ScInN$_{2}$ (space group C2) was studied in DFT (PBE), where its cell parameter a equals 5.670 Å, its lattice parameter b equals 9.760 Å and its c equals 5.670 Å.
Within DFT (PBE), Sc$_{4}$InN$_{5}$ (space group Immm) is found to have a cell parameter a of 3.222 Å, a lattice parameter b of 4.546 Å, a c of 16.04 Å, a ρ$_{calc}$ of 5.154 g/cm3, an average distance from each atom to its closest neighbor of 2.239 Å and a shortest nearest-neighbor distance of 2.213 Å.